We ran r2SCAN on substitutional F at the O site in low-density amorphous InGaZnO$_{4}$ (ρ = 5.53 g/cm³) (charge -1, as a fluoride ion, with two electrons trapped near it, with F bonded to In at 2.22 Å, In at 2.33 Å, In at 2.55 Å) (remark: a learned potential made the glass; the ion has left its site, so it's more like an interstitial near a neutral vacancy) and found that its highest defect-mode frequency in the harmonic, fixed-host approximation is 312 cm^-1 and its Bader charge of that F is -0.82 e.